Calculated properties

According to PBE, the magnesium manganese telluride Mg₃MnTe₄ (space group P-4m2) (+2.25% biaxial strain parallel to (001), zero out-of-plane strain) has a maximum spin magnetic moment on a single atom of 4.216 Bohr magnetons, a strain energy E_s of 7.509 meV per atom and a mean in-plane stress (negative in compression) of 1.544 GPa.

According to r2SCAN, VCoO₂F₂ (space group Ama2) has a maximum spin magnetic moment on a single atom of 2.730 Bohr magnetons.